Calculated properties

amorphous In37Sn26Zn19Al18 oxide was studied in r²SCAN (remark: a learned potential made the glass), where its static dielectric constant equals 15.4. Within r²SCAN with HSE06's shift, a-HfYOxNy (Hf:Y = 79:21, O:N = 92:8) (remark: a learned potential made the glass) is found to have a calculated E_g (Tauc) of 4.35 eV and a n (λ = 633 nm) of 2.127. Within r²SCAN with HSE06's shift, a-B₀.₆₄Si₀.₂₃Mg₀.₁₃O₁.₅₅ (remark: a learned potential made the glass) is found to have a calculated E_g (Tauc) of 7.37 eV and a n (λ = 633 nm) of 1.478. Within r²SCAN+rVV10, amorphous Al65La35 oxide (remark: a learned potential made the glass) is found to have a ρ of 4.607 g/cm3, a Young's modulus E of 111 GPa, a mean number of nearest neighbours around a cation of 5.40, a bond length (mean) of 2.143 Å and a formation energy E_f of -3.44 eV per atom. Within r²SCAN+rVV10, a-Si₀.₇₄N₀.₂₆ (mass density 2.689 g cm⁻³) (remark: a learned potential made the glass) is found to have a Young's modulus E of 148 GPa, an average coordination number of 3.77, a bond length (mean) of 2.097 Å, a formation energy E_f of -0.266 eV per atom and a p of 2.8 GPa. a-As₃₅Ge₂₃Se₄₂ was studied in r²SCAN (remark: a learned potential made the glass), where its static dielectric constant equals 11.7. a-SiAlOxNy (Si:Al = 83:17, O:N = 17:83) was studied in r²SCAN (remark: a learned potential made the glass), where its static dielectric constant equals 8.25. a-Hf₀.₅₉Y₀.₃₅Si₀.₀₆O₁.₈₂₅ was studied in r²SCAN+rVV10 (remark: a learned potential made the glass), where its ρ equals 7.632 g/cm3, its Young's modulus E equals 124 GPa, its mean number of nearest neighbours around a cation equals 6.28, its bond length (mean) equals 2.159 Å and its formation energy E_f equals -3.75 eV per atom. a-La₀.₃Hf₀.₂₆Ta₀.₂₂Y₀.₂₂O₁.₈₅ was studied in r²SCAN with HSE06's shift (remark: a learned potential made the glass), where its calculated E_g (Tauc) equals 5.14 eV and its n (λ = 633 nm) equals 2.055. Within r²SCAN, B₂₄Fe₇₆ metallic glass (remark: a learned potential made the glass) is found to have a ρ of 7.269 g/cm3, an average coordination number of 12.1, a bond length (mean) of 2.452 Å and a formation energy E_f of 0.00625 eV per atom. Within HSE06, a-Ge₃₄Se₆₆ (remark: a learned potential made the glass) is found to have a calculated E_gap (excl. tail states) of 2.33 eV. Within r²SCAN+rVV10, a-Ge₁₆In₁₈Se₅₅Te₁₁ (remark: a learned potential made the glass) is found to have a ρ of 4.980 g/cm3, a Young's modulus E of 23.3 GPa, an average coordination number of 3.01, a bond length (mean) of 2.575 Å and a formation energy E_f of -0.318 eV per atom. a-Zn₀.₆₅In₀.₂Sn₀.₁₅O₁.₂₅ was studied in r²SCAN with HSE06's shift (remark: a learned potential made the glass), where its n (λ = 633 nm) equals 2.102. Within r²SCAN with HSE06's shift, a-Zr₀.₅Si₀.₄₄Hf₀.₀₆O₂ (remark: a learned potential made the glass) is found to have a calculated E_g (Tauc) of 5.47 eV and a n (λ = 633 nm) of 1.868. Within r²SCAN+rVV10, a-Zr₀.₉Sr₀.₁O₁.₉ (remark: a learned potential made the glass) is found to have a ρ of 5.317 g/cm3, a Young's modulus E of 132 GPa, a mean number of nearest neighbours around a cation of 6.45, a bond length (mean) of 2.180 Å and a formation energy E_f of -3.65 eV per atom. Within r²SCAN, a-In₀.₇₉Hf₀.₁₅Sn₀.₀₆O₁.₆₀₅ (remark: a learned potential made the glass) is found to have a static dielectric constant of 16.8. Within r²SCAN, a-Ge₂₉S₅₃Sb₁₈ (remark: a learned potential made the glass) is found to have a static dielectric constant of 18.0. Within r²SCAN, amorphous Hf72Mg23Y5 oxide (remark: a learned potential made the glass) is found to have a static dielectric constant of 17.1. a-Hf₀.₆₅Ba₀.₃₅O₁.₆₅ was studied in r²SCAN with HSE06's shift (remark: a learned potential made the glass), where its calculated E_g (Tauc) equals 5.34 eV and its n (λ = 633 nm) equals 1.963. amorphous In66Ge19Ga15 oxide was studied in r²SCAN with HSE06's shift (remark: a learned potential made the glass), where its n (λ = 633 nm) equals 2.033. Within r²SCAN with HSE06's shift, amorphous Si69La12Ca10Na9 oxide (remark: a learned potential made the glass) is found to have a n (λ = 633 nm) of 1.593. amorphous La75Mg25 oxide was studied in r²SCAN with HSE06's shift (remark: a learned potential made the glass), where its calculated E_g (Tauc) equals 4.94 eV and its n (λ = 633 nm) equals 2.025. a-S₁₄Se₆₁Si₂₅ was studied in r²SCAN with HSE06's shift (remark: a learned potential made the glass), where its n (λ = 1550 nm) equals 2.103. a-Ge₂₀Se₅Te₇₅ was studied in r²SCAN with HSE06's shift (remark: a learned potential made the glass), where its n (λ = 1550 nm) equals 4.409.